1. a-InGaO (In:Ga = 1:5), 12 O atoms (those within 4 Å of the defect) at an O vacancy (charge +2; the missing O was bonded to 3 Ga; nearest metals Ga at 1.8 Å, Ga at 2.3 Å, Ga at 2.4 Å, Ga at 2.5 Å and In at 3.5 Å): r²SCAN (remark: not checked against measurements; a learned potential made the glass; without the cell's charged background, about 0.2 eV higher per unit of positive charge) average initial-state O 1s core-level binding energy shift relative to the same atoms in the defect-free structure 0.43 eV
2. a-InZnO (In:Zn = 2:1), 10 non-hydroxyl O atoms (those within 4 Å of the defect) at interstitial H (charge +1; as a hydroxyl; nearest metals In at 2.6 Å, In at 2.6 Å, In at 2.6 Å, In at 2.7 Å and Zn at 2.8 Å): r²SCAN (remark: not checked against measurements; a learned potential made the glass; includes a lasting rearrangement of the glass; without the cell's charged background, about 0.2 eV higher per unit of positive charge) average initial-state O 1s core-level binding energy shift relative to the same atoms in the defect-free structure 0.04 eV
3. a-GaZnO (Ga:Zn = 1:1), 11 O atoms (those within 4 Å of the defect) at an O vacancy (charge 0; the missing O was bonded to 2 Ga and 1 Zn; nearest metals Ga at 1.5 Å, Ga at 1.6 Å, Zn at 2.3 Å, Zn at 3.3 Å and Ga at 3.6 Å): r²SCAN (remark: not checked against measurements; a learned potential made the glass) average initial-state O 1s core-level binding energy shift relative to the same atoms in the defect-free structure 0.00 eV
4. a-GaZnO (Ga:Zn = 5:1), 10 non-hydroxyl O atoms (those within 4 Å of the defect) at interstitial H (charge -1; as a hydroxyl; nearest metals Ga at 2.4 Å, Ga at 2.5 Å, Zn at 2.8 Å, Ga at 2.9 Å and Ga at 3.0 Å): r²SCAN (remark: not checked against measurements; a learned potential made the glass; metals trap two of the electrons; includes a lasting rearrangement of the glass; without the cell's charged background, about 0.2 eV higher per unit of positive charge) average initial-state O 1s core-level binding energy shift relative to the same atoms in the defect-free structure -0.15 eV